DFT results

crystal & space group & theory & elongation of the Wulff polyhedron & flatness of the equilibrium crystal habit & relative area of the most exposed facet family in the Wulff construction [%] & Wulff-averaged surface energy [J m⁻²] & energy of formation for a particle 5 nanometres in size [eV per atom] & particle sphericity from the Wulff construction \\
\hline
Rb$_{10}$O$_{3}$Br$_{4}$ & I4/mmm & r²SCAN+rVV10 & 1 & 1.77 & 49 & 0.20 & -1.466 & 0.82 \\
Mg$_{3}$CdS$_{4}$ & P$\bar{4}$3m & r²SCAN+rVV10 & 1 & 1 & 100 & 0.729 & -1.287 & 0.90 \\